DFT results

CsInCl3 in Fm-3m by HSEsol -> ΔEf -1.59 eV per atom
MnFeSc2O6 in Ibca by r²SCAN+U -> ΔEf -2.86 eV per atom
Mo3Ag2Si5 in P4/nmm by DFT (r2SCAN) -> ΔEf -0.25 eV per atom
InSnSb in Cm, nonmagnetic calculation by r²SCAN+rVV10 -> ΔEf -0.07 eV per atom
Ti15MnC8 in R3m by DFT (PBEsol) -> ΔEf -0.65 eV per atom
ZnHfN in Pc by DFT (r2SCAN) -> ΔEf -1.22 eV per atom
Ba2SnMo2N4 in Pmc2_1 by DFT (r2SCAN) -> ΔEf -0.69 eV per atom
LiReO4 in F-43m by DFT (r2SCAN) -> ΔEf -1.98 eV per atom [measured: LiReO4 (phase not stated): formation enthalpy -253.4 kcal/mol (298 K)]
Be2GeON2 in P-4m2 by DFT (r2SCAN) -> ΔEf -1.46 eV per atom
In2GeSe2 in R3m by DFT (r2SCAN) -> ΔEf -0.54 eV per atom
Mn2Au3Si in P2_1 by DFT (r2SCAN) -> ΔEf -0.21 eV per atom
RuSiO6 in C2 by r²SCAN+rVV10 -> ΔEf -1.55 eV per atom
LiNbFe2P2 in Pmma by DFT (r2SCAN) -> ΔEf -0.64 eV per atom
Cr2SiOSe4 in P3m1 by r²SCAN+rVV10 -> ΔEf -1.14 eV per atom
GaAl4N5 in P2_1 by DFT (r2SCAN) -> ΔEf -1.43 eV per atom
BaLaNbO5 in P6_3/mmc by DFT (r2SCAN) -> ΔEf -3.08 eV per atom
Ga2CrO5 in P2/m by r²SCAN+U -> ΔEf -2.10 eV per atom
SnTeO4 in C2 by r²SCAN+rVV10 -> ΔEf -1.44 eV per atom
PtTiF7 in Ama2 by HSE06+D3 -> ΔEf -2.42 eV per atom
Bi2MnSnS6 in Pc by r²SCAN+rVV10 -> ΔEf -0.57 eV per atom
Ge3O5 in P1 by DFT (r2SCAN) -> ΔEf -1.59 eV per atom
YPaO4 in I41/amd by DFT (r2SCAN) -> ΔEf -4.02 eV per atom
NaMn2P2 in I4/mmm by DFT (r2SCAN) -> ΔEf -0.62 eV per atom
ScB in R-3m by DFT (r2SCAN) -> ΔEf -0.65 eV per atom